DFT results

HSE06@PBE run on baddeleyite-type hafnium oxide(0 0 1), 5.3 Å thick layer finished: conduction band minimum below the vacuum level = 2.28 eV [experiment: HfO2 (phase not stated): electron affinity = 2.5 eV]
PBE+D3(BJ) run on ordered Sn0.5Ge0.5Se0.75S1.25, 2D form (remark: doubtful) finished: conduction band minimum below the vacuum level = 5.79 eV
DFT (PBEsol) run on ordered Ga0.5Al0.5As(0 1 0) (#8), 4.0 Å thick layer finished: conduction band minimum below the vacuum level = 3.78 eV
DFT (PBE) run on ordered Hf0.5Ti0.5S2(0 1 0) (#7), 12.4 Å thick layer finished: conduction band minimum below the vacuum level = 5.19 eV